Computed values

* cubic Y2AuMg (Fm-3m, no. 225), (111) in-plane biaxial strain of +2%: LDA calculated band gap 0.00 eV
* Ba2BiPO6 (Fm-3m): HSE06 calculated smallest direct gap 4.529 eV, directional harmonic mean hole mass ⟨1/mh*⟩⁻¹ 1.078 m_0